Simulation summary

GaZn3Au4Ba2 (space group No. 115)
functional: SevenNet-0 (machine-learned potential)
heat of formation: -0.57 eV per atom

Nb2WS6 (space group No. 187), at p = 0.5 GPa
functional: r2SCAN+D3(BJ)
cell volume per atom: 19.1 A^3/atom